{"compound": "Mg3CdTe4", "space_group": "P-43m, #215", "system": "P_Mg center, atomically ordered alloy", "method": "DD-RSH-CAM", "0–0 transition energy for hole capture starting from charge state 0 [eV]": 1.83, "Franck–Condon shift for hole capture at charge 0 [eV]": 0.87, "average phonon energy ⟨ħω⟩ for hole trapping at a defect of charge 0 [meV]": 23, "Huang–Rhys factor S (lower bound, hole capture, q = 0)": 37.9, "classical hole capture barrier from the configuration coordinate diagram (initial charge 0) [eV]": 0.26, "luminescence band maximum for radiative capture of a hole by the defect with charge 0 [eV]": 0.95}
{"compound": "zinc-blende GaSb", "space_group": "F-43m", "system": "Ba on Ga's site", "method": "r2SCAN+rVV10 with HSE06 band edges", "remark": "an unsure finite-size correction; not converged with the cell's size; a charge may not be stable; this method missed its lab check on levels", "ZPL energy for electron capture by the 0 charge state [eV]": 0.50}
{"compound": "rhombohedral barium titanate", "system": "Nb_Ti center", "method": "DD-RSH-CAM", "remark": "this method missed its lab check on levels", "0–0 transition energy for hole capture starting from charge state 0 [eV]": 3.76, "Franck–Condon shift for hole capture at charge 0 [eV]": 1.11, "average phonon energy ⟨ħω⟩ for hole trapping at a defect of charge 0 [meV]": 79, "Huang–Rhys factor S (lower bound, hole capture, q = 0)": 14.0, "classical hole capture barrier from the configuration coordinate diagram (initial charge 0) [eV]": 1.59, "luminescence band maximum for radiative capture of a hole by the defect with charge 0 [eV]": 2.65}
{"compound": "Ga3AlP4", "space_group": "P-43m, #215", "system": "Ru_Al center, atomically ordered alloy", "method": "HSE06", "ZPL energy for electron capture by the +1 charge state [eV]": 1.25, "Franck-Condon shift dFC for capture of an electron by a center of charge +1 [eV]": 0.22, "⟨ħω⟩ (e⁻ capture, initial q = +1) [meV]": 31, "lower-bound Huang-Rhys factor for capture of an electron by the defect with charge +1": 7.0, "classical electron capture barrier ΔEb (initial charge +1) [eV]": 1.20, "luminescence peak if a centre of charge +1 captures an electron radiatively [eV]": 1.03}